{"compound": "bare Cu(111) versus methylated amorphous SiO2 (a model of SiOCH), with 2.8 Si-CH3 and 1.4 OH per nm²", "system": "initial uptake of RuO4 after the inhibitor 1,2,4-triazole (100 Pa; a layer with a one-molecule gap in each cell wherever it stays), precursor at 10 Pa", "method": "transition-state theory on optB88-vdW//r2SCAN+rVV10 (no better than guessing on published processes)", "remark": "r2SCAN+rVV10 missed its lab check on sticking probabilities; first steps on ideal surfaces, not a film's selectivity; one patch of a glass that a learned potential made; the slab may have a lower form; this approach missed its lab check on selectivity; uptake on Cu(111) may be too high; uptake on SiOCH may be too low", "log10 of the uptake rate on Cu(111) over that on SiOCH (150 °C)": 12.0, "log10 of the uptake rate on Cu(111) over that on SiOCH (250 °C)": 10.5, "log10 of the uptake rate on Cu(111) over that on SiOCH (350 °C)": 9.5}